DFT results

Crystal  Symmetry  Case  Method  Remark  Result
cubic potassium metaaluminate  -  on the lattice of RbAlO2  GGA-PBE  -  ⟨d_NN⟩ 2.162 Å; average nearest-neighbor distance at the 20-coordinate K site 3.429 Å
C  -  sheet, +2% uniaxial strain in its plane, at right angles to a shortest lattice vector, other dimensions held  GGA-PBEsol  doubtful: the k-mesh, or the interpolation on it, may be too coarse  ⟨d_NN⟩ 1.429 Å; shortest center-to-vertex distance in the C coordination polyhedron 1.429 Å; maximum first-shell bond length around carbon 1.447 Å
CuAg2Sn  No. 225  on the lattice of LiAg2Sn  GGA-PBE  -  ⟨d_NN⟩ 2.894 Å; average nearest-neighbor distance at the 8-coordinate Cu site 2.894 Å
SiO2 (silicon(IV) oxide)  No. 227  +2.4% uniaxial strain along [001], other dimensions held  GGA-PBE  -  ⟨d_NN⟩ 1.629 Å; shortest center-to-vertex distance in the O coordination polyhedron 1.629 Å; maximum first-shell bond length around oxygen 1.629 Å
BaLaGaO4  I4mm  +3% uniaxial strain along [001], other dimensions held  GGA-PBE  -  ⟨d_NN⟩ 2.154 Å
SnPbBi4Te8  -  nanosheet  r²SCAN  -  ⟨d_NN⟩ 3.059 Å; thickness between the outermost atoms 11.74 Å; a-axis lattice constant 4.415 Å; unit-cell parameter b 7.648 Å; average nearest-neighbor distance at the 3-coordinate Pb site 3.044 Å
Pt6Ge2Si  P-6  -2.4% biaxial strain in the (11-20) plane, other dimensions held  r²SCAN  -  ⟨d_NN⟩ 2.446 Å; shortest center-to-vertex distance in the Pt coordination polyhedron 2.364 Å; maximum first-shell bond length around platinum 2.939 Å
Pt2S3Se  P3m1  on the lattice of Sn2S3Se  PBE+D3(BJ)  -  ⟨d_NN⟩ 2.444 Å; average nearest-neighbor distance at the 6-coordinate Pt site 2.449 Å
Cu4InGa3O8  No. 164  +3% biaxial strain in the (0001) plane, other dimensions held  GGA-PBE  -  ⟨d_NN⟩ 1.940 Å; shortest center-to-vertex distance in the Cu coordination polyhedron 1.880 Å; maximum first-shell bond length around copper 1.883 Å
MoWSe4  P-3m1  +2.4% uniaxial strain along [11-20], other dimensions held  PBE+D3(BJ)  -  ⟨d_NN⟩ 2.530 Å; shortest center-to-vertex distance in the Se coordination polyhedron 2.526 Å; maximum first-shell bond length around selenium 2.549 Å
alpha-aluminum orthoarsenate  -  on the lattice of AlPO4  GGA-PBE  -  ⟨d_NN⟩ 1.712 Å; average nearest-neighbor distance at the 4-coordinate As site 1.704 Å
TaSiC2  No. 156  +0.75% shear strain between [11-20] and [1-100]  GGA-PBEsol  -  ⟨d_NN⟩ 1.954 Å; shortest center-to-vertex distance in the Ta coordination polyhedron 2.045 Å; maximum first-shell bond length around tantalum 2.161 Å
Pb2SSe  No. 166  +4.5% biaxial strain in the (0001) plane, other dimensions held  GGA-PBEsol  -  ⟨d_NN⟩ 3.073 Å; shortest center-to-vertex distance in the Se coordination polyhedron 3.130 Å; maximum first-shell bond length around selenium 3.130 Å
IrPtCu  No. 156  on the lattice of CoPtCu  GGA-PBEsol  -  ⟨d_NN⟩ 2.529 Å; average nearest-neighbor distance at the 12-coordinate Ir site 2.624 Å
CdS (cadmium(II) sulfide)  No. 186  +1.5% uniaxial strain along [0001], other dimensions held  GGA-PBEsol  -  ⟨d_NN⟩ 2.530 Å; shortest center-to-vertex distance in the S coordination polyhedron 2.529 Å; maximum first-shell bond length around sulfur 2.536 Å
In3AlP4  No. 25  on the lattice of In3AlAs4  GGA-PBEsol  -  ⟨d_NN⟩ 2.541 Å; average nearest-neighbor distance at the 4-coordinate P site 2.592 Å
HfNiSi4  No. 13  on the lattice of TiNiSi4  GGA-PBEsol  -  ⟨d_NN⟩ 2.406 Å; average nearest-neighbor distance at the 10-coordinate Hf site 2.649 Å
Ta2Ru3Co3  No. 47  +2.25% shear strain between [010] and [100]  GGA-PBE  -  ⟨d_NN⟩ 2.632 Å; shortest center-to-vertex distance in the Co coordination polyhedron 2.626 Å; maximum first-shell bond length around cobalt 2.713 Å
Hf4P2TeSe3Cl2  -  nanosheet  GGA-PBEsol  -  ⟨d_NN⟩ 2.574 Å; thickness between the outermost atoms 3.279 Å; a-axis lattice constant 7.370 Å; unit-cell parameter b 12.85 Å; average nearest-neighbor distance at the 3-coordinate Te site 2.896 Å
HfC2  P6/mmm  on the lattice of HfB2  GGA-PBE  -  ⟨d_NN⟩ 2.049 Å; average nearest-neighbor distance at the 3-coordinate C site 1.815 Å
PbGe2SiO8  No. 65  on the lattice of SnGe2SiO8  GGA-PBEsol  -  ⟨d_NN⟩ 1.850 Å; average nearest-neighbor distance at the 6-coordinate Pb site 2.082 Å
TaB2 (tantalum diboride)  No. 191  on the lattice of VB2  r²SCAN  -  ⟨d_NN⟩ 1.914 Å; average nearest-neighbor distance at the 12-coordinate Ta site 2.291 Å
Mn3Co3Al2N2  No. 47  on the lattice of Mn3Co3Ga2N2  GGA-PBEsol  -  ⟨d_NN⟩ 1.996 Å; average nearest-neighbor distance at the 12-coordinate Al site 2.617 Å
Ge5SiN8  Pm  +1% uniaxial strain along [010], other dimensions held  GGA-PBEsol  -  ⟨d_NN⟩ 1.813 Å; shortest center-to-vertex distance in the N coordination polyhedron 1.741 Å; maximum first-shell bond length around nitrogen 1.876 Å
CsCrBr3  C2/m  on the lattice of CsCrCl3  GGA-PBEsol  -  ⟨d_NN⟩ 2.768 Å; d_avg (Br site to first-shell neighbours) 2.578 Å
PtGe2 (platinum digermanide)  No. 58  +3% shear strain between [010] and [100]  GGA-PBE  -  ⟨d_NN⟩ 2.528 Å; shortest center-to-vertex distance in the Ge coordination polyhedron 2.514 Å; maximum first-shell bond length around germanium 2.581 Å
PbZnSe2  No. 156  on the lattice of PbCdSe2  GGA-PBEsol  -  ⟨d_NN⟩ 2.652 Å; average nearest-neighbor distance at the 4-coordinate Zn site 2.575 Å
SnHfSSe3  -  sheet  r²SCAN  -  ⟨d_NN⟩ 2.618 Å; thickness between the outermost atoms 3.135 Å; a-axis lattice constant 3.748 Å; unit-cell parameter b 6.629 Å; average nearest-neighbor distance at the 6-coordinate Hf site 2.648 Å
InGa2AlO6  No. 146  -1.5% biaxial strain in the (0001) plane, other dimensions held  GGA-PBE  -  ⟨d_NN⟩ 1.933 Å; shortest center-to-vertex distance in the In coordination polyhedron 2.080 Å; maximum first-shell bond length around indium 2.278 Å
ScAl2BN4  No. 6  on the lattice of GaAl2BN4  GGA-PBE  -  ⟨d_NN⟩ 1.728 Å; average nearest-neighbor distance at the 4-coordinate Sc site 2.008 Å
TiTaRu2  No. 123  on the lattice of TiWRu2  GGA-PBEsol  -  ⟨d_NN⟩ 2.626 Å; average nearest-neighbor distance at the 14-coordinate Ta site 2.868 Å
ZnSiN2 (zinc silicon nitride)  No. 166  +1.8% shear strain between [0001] and [11-20]  r²SCAN  -  ⟨d_NN⟩ 1.979 Å; shortest center-to-vertex distance in the Si coordination polyhedron 1.915 Å; maximum first-shell bond length around silicon 1.915 Å